the reaction CH3N(CH2)CH2* + O* → CH3N(CH)CH2* + OH* on Mo(110) was studied in r2SCAN+rVV10//rev-vdW-DF2 (remark: not checked against measurements), where its reaction energy for separately adsorbed reactants and products equals 0.74 eV.
*CHCCHCCCHCHO → *CHCCHCCCHCO + *H over Ru(10-11) was studied in rev-vdW-DF2 (remark: not checked against measurements), where its reaction energy for separately adsorbed reactants and products equals -0.61 eV.
Within r2SCAN+rVV10, the reaction [C2H3O2]* + HfCpCl3 → Cl* + [C2H3O2]Hf(C5H5)Cl2* (HfCpCl3 = trichloro(cyclopentadienyl)hafnium) at a full inhibitor layer of acetic acid (bound by AcOH → C2H3O2* + ½ H2; 7.4 per nm²), less one molecule per cell, on pristine W(110) (1.48 nm² cell) (remark: not checked against measurements; a product has no bond to the surface, and might desorb) is found to have a reaction energy with the products still adsorbed, referenced to the separated reactants of 0.27 eV.
Within RPBE//rev-vdW-DF2, conversion of the ring species cyclo[CH(O)CHCHCHCH]* to cyclo[CCH(O)CHCHCH]* with release of H* onto Rh(211) (remark: not checked against measurements) is found to have a reaction energy for separately adsorbed reactants and products of 0.62 eV.
Within HSE06-D3(BJ)//r2SCAN+rVV10 with a CCSD(T) cluster correction, the reaction GeH3* + H* → GeH2* + H2(g) (elimination from an adsorbed fragment; the group's H leaves with the other site's H, and its Ge atom bonds to that site) at the two atoms of one dimer (Si-GeH3 and Si-H) on otherwise H-covered Si(001)-2×1 (2.36 nm² cell) (remark: not checked against measurements) is found to have a reaction energy with products at infinite separation of 1.40 eV, a ΔE(ads. products), pre-desorption reaction energy of 1.32 eV and a desorption energy of the volatile product of 0.07 eV.
*CH3NC(CH3)NCH2 → *CH3NC(CH3)NCH + *H over Ni(111) was studied in RPBE//rev-vdW-DF2 (remark: not checked against measurements), where its reaction energy for separately adsorbed reactants and products equals 0.04 eV.
Within rev-vdW-DF2, the reaction star-C4* → CCC* + C* on Si-terminated tetragonal MoSi2(112) (star-C4: three bare carbon atoms around a fourth) (remark: not checked against measurements; the surface itself rearranges) is found to have a reaction energy for separately adsorbed reactants and products of -0.22 eV.
The reaction [C2H3O2]* + MoO2(acac)2 → acac* + [C2H3O2]MoO2(acac) (MoO2(acac)2 = bis(acetylacetonato)dioxomolybdenum) at a full inhibitor layer of acetic acid (bound by AcOH + NH2* → C2H3O2* + NH3; 4.3 per nm²), less one molecule per cell, on amorphous Si3N4 film surface with NH2 and NH site densities of 4.3 and 4.3 nm⁻², respectively (1.16 nm² cell) was studied in rev-vdW-DF2//r2SCAN+rVV10 (remark: not checked against measurements; its edge-sharing tetrahedra may be unusually reactive; one patch of a glass that a learned potential made; the slab has a lower form), where its E(separated products) − E(separated reactants) equals 0.56 eV.
Within optB88-vdW//rev-vdW-DF2, Ti(NH3)Cl3(ads) → TiCl3(ads) + NH3(ads) on mixed-terminated (N/Ti) TiN(100) (remark: this method puts whole depositions too far uphill) is found to have a reaction energy for separately adsorbed reactants and products of 0.30 eV.
CHCCHCC* → CCCHCC* + H* on Al/Rh-terminated RhAl(110) was studied in r2SCAN+rVV10//rev-vdW-DF2 (remark: not checked against measurements), where its reaction energy for separately adsorbed reactants and products equals 0.28 eV.
The reaction SiHCl(g) → SiHCl* (addition to dangling bonds; the Si atom bridges the two sites) at two bonded surface atoms (bare Ge and bare Ge) on otherwise H-covered Si(110) (1.25 nm² cell) was studied in RPBE//r2SCAN+rVV10 (remark: not checked against measurements), where its reaction energy with the separated reactants as the zero of energy, to the product equals -1.58 eV.
The etch step (*O)2Si(CH3)2 + HF(g) + H2O(g) → (*O)2SiF(CH3) + CH4(g) + H2O(g) (HF replacing CH3, with H2O as the proton's relay) on amorphous SiO2 with 4.1 Si-CH3 per nm² (at the Si that starts bonded to O at 1.64, O at 1.65, C at 1.84 and C at 1.85 Å, whose 1.85 Å bond breaks, 1.45 nm² cell) was studied in r2SCAN+rVV10 (remark: not checked against measurements; may include the release of crowding strain; one patch of a glass that a learned potential made; one site of one small amorphous model), where its net energy change from isolated reactants to isolated products equals -1.66 eV and its relative energy of the adsorbed product state (separated reactants = 0) equals -2.14 eV.
Within r2SCAN+rVV10//rev-vdW-DF2, the surface reaction AlH3* + ScBr3* ⟶ AlH3Br* + ScBr2* on the Al/Sc-terminated Al3Sc(111) slab (remark: this method puts whole depositions too far uphill) is found to have a reaction energy for separately adsorbed reactants and products of 1.23 eV.
Al(C2H5)3(ads) → Al(C2H5)2(ads) + C2H5(ads) on mixed-terminated (Al/Ir) IrAl(110) was studied in r2SCAN+rVV10//rev-vdW-DF2 (remark: this method puts whole depositions too far uphill; a bond is so stretched that an adsorbate may be little more than its pieces), where its reaction energy for separately adsorbed reactants and products equals -0.59 eV.
The ligand transfer F* + Ga(CH3)3 → CH3* + GaF(CH3)2, which hands CH3 to a top Al atom (originally bonded to 3 O and 3 F) on fluorinated α-phase Al2O3(0001) with 15.3 F per square nanometre (1.37 nm² cell) was studied in ωB97M-V//r2SCAN+rVV10 (remark: not checked against measurements; other bonds change too), where its energy of reaction between the separated reactants and the separated products equals 1.58 eV, its reaction energy with products still adsorbed, relative to the separated reactants equals 0.75 eV and its energy to desorb the gaseous product equals 0.83 eV.
Within r2SCAN+rVV10//rev-vdW-DF2, the reaction Si(CH3)2(N(C(CH3)(NCH3))(CH3))* → Si(CH3)(N(C(CH3)(NCH3))(CH3))* + CH3* on Cu(111) (remark: not checked against measurements) is found to have a reaction energy for separately adsorbed reactants and products of 0.84 eV.
The reaction Si-CH3 + H2S → Si-SH + CH4 of one molecule with one Si-CH3 bond in Si27C18O45H54 supercell representing low-k OSG (SiCOH) with 2 terminal methyls per 3 Si (mean over 3 typical bonds) was studied in PBE0-D3(BJ) on r2SCAN+rVV10 geometries (remark: the same calculation in r2SCAN+rVV10 missed its lab check on reaction energies; the glass is a bond-switching model), where its E_products − E_reactants (free molecule and empty glass as reactants, byproduct removed to the gas phase) equals -0.67 eV.
The reaction B-O + HF → B-F + H-O of one molecule with one B-O bond in borophosphosilicate glass with three B and two P to 14 Si (modelled as Si28B6P4O75) (lowest found in a search over such bonds) was studied in rev-vdW-DF2 on r2SCAN+rVV10 geometries (remark: the same calculation in r2SCAN+rVV10 missed its lab check on reaction energies; the glass is a bond-switching model; the attacked bond doesn't fully break), where its energy change on reaction, starting from the free gas and the gas-free glass (negative when favoured) equals -1.05 eV.
Within r2SCAN+rVV10//rev-vdW-DF2, CH2OH(a) → CH2(a) + OH(a) on the iridium (211) surface (remark: not checked against measurements) is found to have a reaction energy for separately adsorbed reactants and products of -0.94 eV.
Within optB88-vdW//rev-vdW-DF2, the dissociation of adsorbed I2 to 2 adsorbed I atoms on the Si termination of IrSi(011) (cell with b < a < c) (remark: not checked against measurements) is found to have a reaction energy for separately adsorbed reactants and products of -1.82 eV.
the reaction Ta(N(CH3)2)2(NH2)* → Ta(N(CH3)2)(NH2)* + N(CH3)2* on N-terminated ε-TaN(10-11) was studied in rev-vdW-DF2 (remark: this method puts whole depositions too far uphill), where its reaction energy for separately adsorbed reactants and products equals -0.34 eV.
the reaction Co(iPr-amd)* + H* → Co* + HiPr-amd* on Co/Si-terminated CoSi(100) (HiPr-amd: N,N'-diisopropylacetamidine, iPr-amd: N,N'-diisopropylacetamidinate) was studied in rev-vdW-DF2 (remark: this method puts whole depositions too far uphill), where its reaction energy for separately adsorbed reactants and products equals 0.68 eV.